DFT results

[SevenNet-l3i5+D3(BJ) (machine-learned potential)] RbLiSnBr3Cl3 [P1]: incompressibility = 12 GPa
[PET-MAD-S 1.6 (machine-learned potential)] Pd4Au3In2 [C2/m], neutral In vacancy, 36-atom cell, from the pure elements: defect formation enthalpy ΔH_f = 2.50 eV
[HSE06] CaZrMn4Si4 [P4/mmm], hafnium atom occupying a zirconium lattice site, on 1 of 4 sublattice sites: DOS within ~0.4 eV of E_F = 0.380 states/eV per atom, spin polarization near E_F = -12.47 %, net spin magnetic moment per cell = 54.63 μB, largest single-site spin moment (m_max) = 3.545 μB
[PET-OMat-S (machine-learned potential)] Ca2Pd2Au3 [C2/m], (001) surface, 12.8 Å film: γ_surf = 0.95 J m-2
[optB88-vdW] In4Sn5 [I4/mmm], lead atom occupying a tin lattice site (next to 8 In and 4 Sn), on 1 of 15 sublattice sites (remark: doubtful: it includes the strain energy of another functional's geometry): substitution energy = -0.03 eV
[r2SCAN] Sr2NiF6 [P-3m1]: V/N = 12.6 Å^3/atom
[vdW-DF-C09] LaNiRuGe2 [I-4m2], neutral lanthanum-on-ruthenium antisite, calculated in a cell of 25 atoms: DOS within ~0.4 eV of E_F = 0.568 states/eV per atom
[HSE06] (11-20) Mo2AlC surface [R3m], 4.5 Å thick film: calculated band gap = 0.00 eV
[SevenNet-0 (machine-learned potential)] Sr2LuBiO6 [C2/m], neutral lutetium-on-strontium antisite, 30-atom supercell, elemental reference states: defect formation enthalpy ΔH_f = -1.79 eV
[PET-OMAD-S (machine-learned potential)] ZrV4W [F-43m], neutral Zr-on-W antisite, 24-atom cell, from the pure elements: defect formation enthalpy ΔH_f = 0.45 eV
[HISS] LaYPS [R3m], chlorine atom occupying a sulfur lattice site, on 1 of 7 sublattice sites: DOS within ~0.4 eV of E_F = 0.296 states/eV per atom
[MS1] Nb8AsP7 [Amm2], lead atom occupying a phosphorus lattice site (site 4 of 5), on 1 of 14 sublattice sites (remark: doubtful: it includes the strain energy of another functional's geometry): substitution energy = 4.10 eV
[PBEsol+DMFT] (101) CaFe2Si2 surface [I4/mmm], 7.2 Å thick film: largest paramagnetic-state d-shell local moment at long times = 1.471 μB, max. instantaneous d moment = 2.065 μB
[HISS] GdYSc2O6 [Pmn21]: calculated band gap = 7.20 eV
[AM05] YPdZn [P-62m]: DOS within ~0.4 eV of E_F = 0.660 states/eV per atom
[HSE06] NbNi3, (001) slab, ≈14 Å thick, Nb → Sn substitution at the outermost Nb sites: DOS within ~0.2 eV of E_F = 0.428 states/eV per atom
[PBE0-1/3] LaTaO4 [Cmc21], tin atom occupying a tantalum lattice site, on 1 of 4 sublattice sites: calculated energy of the lowest unoccupied state relative to the highest occupied state = 3.991 eV, net spin magnetic moment per cell = 1 μB, largest single-site spin moment (m_max) = 0.822 μB
[SG4] YbSi3 [I4/mmm], neutral hydrogen in an interstitial position, 64-atom supercell, Yb-rich conditions (remark: doubtful: it includes the strain energy of another functional's geometry): defect formation enthalpy ΔH_f = 0.81 eV
[v2-sregTM] Ag4Al5 [C2/m]: DOS within ~0.4 eV of E_F = 0.318 states/eV per atom
[PET-OMat-S (machine-learned potential)] Ni4Cu4AlIn5 [Amm2]: maximum zone-centre phonon frequency ω_max of the modelled cell = 238.2 cm⁻¹, ΔE_mix vs. I4mm Ni2Cu2Al3 and I4mm Ni2Cu2In3 = 23.52 meV atom⁻¹
[r2SCAN] Ag2GaBS4 [C2]: orientationally averaged effective hole mass (harmonic average) = 0.844 m0
[r2SCAN] CaInO2Cl [C2/m], gallium atom occupying an indium lattice site, on 1 of 6 sublattice sites: lattice parameter along the a axis = 10.90 Å, length of lattice vector b = 3.947 Å, c-axis lattice parameter = 8.498 Å, mean dopant–neighbour distance over the 5 closest atoms = 1.959 Å, volume change per atom = -2.072 %
[HISS] TaMo8 [I4/mmm], (110) surface, 6.7 Å film: DOS within ~0.2 eV of E_F = 0.652 states/eV per atom
[PBEsol] Cs3RbBa4As2Sb2 [I4mm]: V/N = 46.6 Å^3/atom